First-principles data

Crystal	Space group	Case	Theory	Remark	Result
Cu2TaCo3	Cm	-	WC	doubtful: it includes the strain energy of another functional's geometry	formation energy 0.09 eV/atom
ordered Ba$_{0.5}$Sr$_{0.5}$HfO$_3$	P4/mmm	-	LDA	doubtful	hole mass (harmonic mean over directions) 1.209 m_e
TiS<sub>2</sub> (titanium disulphide)	P-3m1	biaxial ε<sub>∥</sub> = +3%, (0001) plane	r2SCAN+rVV10	doubtful	density of states within about 0.2 eV of the Fermi level 0.078 states/eV per atom
ScNbO<sub>4</sub> (scandium orthoniobate)	Cmmm	under +6.75% shear between [001] and [100]	r2SCAN	-	hole mass (harmonic mean over directions) 2.231 m_e
Cu<sub>2</sub>Cd<sub>2</sub>N (copper cadmium nitride)	P4/mmm	under an applied pressure of 1.5 GPa	PBEsol	-	calculated band gap 0.00 eV
Ge<sub>2</sub>SSe	-	2D form	PBE	-	ionization energy 4.68 eV
HfZr3O8	Pmm2	+1.6% biaxial strain in the (100) plane, other dimensions held	PBE	without LO-TO splitting	highest zone-center phonon frequency 662 cm-1
La2PbHfO6	R-3	-	PBEsol	doubtful; without LO-TO splitting	highest zone-center phonon frequency 656 cm-1